Simulation summary

crystal  space group  system  lab value  functional  remark  result
CaMgTl2Br6  R-3  -  -  PBEsol  -  calculated density 5.085 g/cm3; average nearest-neighbor distance 2.803 Å; a-axis lattice constant 7.682 Å; c-axis length 18.26 Å; average distance between Br and its 2 nearest neighbours 2.755 Å
TiGe  P213  -  -  LDA  -  cell volume per atom 15.5 A^3/atom
half-Heusler BiPdSc  -  -  -  r²SCAN  -  Voigt–Reuss–Hill shear modulus 40.93 GPa; Young's modulus E in the Hill approximation 107.6 GPa; C11 140.5 GPa; C12 74.47 GPa; C44 47.27 GPa; Poisson's ratio ν_H in the Hill approximation 0.314
ordered Ge0.7Si0.3  R3m  -  -  PBEsol  -  directional harmonic mean hole mass ⟨1/m_h*⟩⁻¹ 0.092 m0; Voigt–Reuss–Hill shear modulus 53.90 GPa; Young's modulus E in the Hill approximation 130.7 GPa; C11 155.6 GPa; C12 40.79 GPa
InCd2CuSe4  Cm  -  -  BEEF-vdW  -  lowest ω_opt(Γ) (< 0 if imaginary) 36.12 cm^-1
Zn2SrN2  P-3m1  -  -  PET-OMAD-S (machine-learned potential)  -  cell volume per atom 13.2 A^3/atom
ordered Cs2Te0.5Se0.5  P4/mmm  -  -  r²SCAN  -  cell volume per atom 54.9 A^3/atom
SnCaSr2Te2Se2  P2/m  -  -  r²SCAN  -  directional harmonic mean hole mass ⟨1/m_h*⟩⁻¹ 0.698 m0; maximum phonon frequency at Γ (simulation cell) 210.2 cm^-1; mixing enthalpy with respect to P2/m Sr2CaSnTe4 and P2/m Sr2CaSnSe4 48.32 meV per atom
Ga3InP2Sb2  P3m1  (0001) biaxial strain, ε = +1.5%  -  HSE06  -  calculated VBM–CBM gap 0.00 eV
Ga5Al3N7As  P3m1  -  -  PBEsol  -  E_form -0.67 eV atom⁻¹
InCa3O  Pm-3m  -  -  LDA+U  -  cell volume per atom 21.4 A^3/atom
zinc-blende MgSe  F-43m  +2.4% biaxial strain in the (111) plane  -  LDA  -  cell volume per atom 26.0 A^3/atom
BeMgSe2  P-4m2  -  -  r2SCAN+D4  -  ε(0) 7.7
SnZnAu2Sr  I-4m2  -  -  PET-MAD-S 1.6 (machine-learned potential)  -  lowest ω_opt(Γ) (< 0 if imaginary) 48.04 cm^-1
AgMgCl3  P-31m  -  -  TASK  -  average electron effective mass 0.72 m0
In4P2NSb  P3m1  -  -  HSE06  -  bulk modulus B_0 66 GPa
diarsenic trisulfide  Pmn2_1  at the lattice parameters of P2S3  -  rVV10  -  average nearest-neighbor distance 2.322 Å; mean As-site bond distance (CN = 3) 2.339 Å
FePt  P4/nmm  -  FePt (P4/mmm): band gap = 0 eV (metallic, no gap)  HSE06  doubtful: it relaxed to a cell whose proportions differ from the given one's by over 8%  calculated VBM–CBM gap 0.00 eV
potassium tribromide  R-3m  -  -  r2SCANh  -  cell volume per atom 46.8 A^3/atom
AuCs5O2Te  P4/mmm  -  -  OFR2  doubtful  directional harmonic mean hole mass ⟨1/m_h*⟩⁻¹ 1.731 m0
ZnRuBa2N  P4/mmm  -  -  HSE06  -  lowest ω_opt(Γ) (< 0 if imaginary) 25.52 cm^-1
InCu  P63/mmc  -  -  LDA  -  E_form 0.01 eV atom⁻¹
Cu2Au3Sn  C2/m  -  -  r²SCAN  doubtful: it relaxed to a cell whose proportions differ from the given one's by over 8%  bulk modulus B_0 83 GPa
AgCu8  I4/mmm  +0.8% biaxial strain in the (001) plane  -  HSEsol  -  calculated VBM–CBM gap 0.00 eV